decomposition of surface-bound CO<sub>2</sub> to surface-bound CO and O on Mo(110) already carrying 6.2 O adatoms per nm², 1.12 nm² of surface per periodic cell; rev-vdW-DF2 (remark: this method missed its lab check on clean surfaces' barriers; the layer rearranges into a higher form than its reference, and a lower one may exist; any barrier to entering the layer is left out); energy of the transition state relative to the gas-phase reactant: -0.65 eV
gaseous Mg(acac)2(NHMe2), acac: acetylacetonato; PBE0-D3(BJ); shortest Mg-O distance (centre to ligand): 1.977 Å; longest Mg-O distance (centre to ligand): 2.022 Å; Mg-N distance (centre to ligand): 2.186 Å; intrinsic atomic orbital charge on the central Mg: 1.64 e; Bader charge on the central Mg: 1.76 e
α-cristobalite SiO2(101) with 4.9 single silanols per nm², reaction O-MoCl4* + BEt3 → O-MoEtCl3* + BEt2Cl (ligand swap with a co-reactant; following O-H* + MoCl5 → O-MoCl4* + HCl; the grafted Mo is bonded to one O of the surface), 1.63 nm² cell; rev-vdW-DF2//r2SCAN+rVV10 (remark: not checked against measurements); activation barrier (from the adsorbed state): 0.64 eV; transition-state energy (relative to the separated reactants): 0.28 eV; reverse barrier (from the adsorbed products): 0.48 eV; overall barrier (largest rise from any state to a later one, desorption included): 0.64 eV
hcp Ru(0001) / Zr-terminated CuAl2-type Zr2Si(110) junction, written bottom/top, 4:1 surface unit cells matched, mismatch strain up to 1%, each crystal twisted by 27° from the previous one (close-packed rows); r2SCAN + Landauer transport (remark: this method missed its lab check on sharp joins of pure metals; an idealized interface); specific resistance: 4.83 fΩ m²; mean electron reflection probability (incident from the lower Ru): 91.2 %; mean electron reflection probability (incident from the upper Zr2Si): 50.4 %; Landauer conductance per area: 0.1467 ×10¹⁵ S/m²